DFT results

Hf2Ga6C (Fm-3m)
functional: DFT-LDA
N(E) within ~0.2 eV of EF: 0.608 states/eV per atom

Mo (Im-3m)
functional: revPBE
B0: 251 GPa
experimental value: bulk modulus 272.5 GPa (bcc)

LaYLu2O6 (P4/mmm)
functional: HSE06 hybrid DFT
theoretical bandgap energy: 2.97 eV

Rb3Au3Sb2 (R-3m), -2.25% [0001] uniaxial strain, lateral dimensions fixed
functional: PBEsol+D3(BJ)
electron effective mass: 0.14 m0

InGa3O6 (Cm), +4.5% biaxial strain in the (001) plane
functional: GGA-PBE
volume: 12.7 Å^3/atom

LiNbO3-type ZnGeO3, +2% (0001) biaxial strain
functional: r2SCAN+D3(BJ)
theoretical bandgap energy: 2.01 eV

W3SnS6Se2 (Pm)
functional: PBE+D3(BJ)
minimum first-shell coordination distance d_min of S: 2.389 angstrom
maximum distance from S to its first-shell neighbors: 2.569 angstrom

Sr2HfSnO6 (C2/m), -1% (001) biaxial strain
functional: MACE-MPA-0 (machine-learned potential)
strain-induced change in total energy: 2.366 meV atom⁻¹
average of the two in-plane principal stresses (tension taken as positive): -2.772 GPa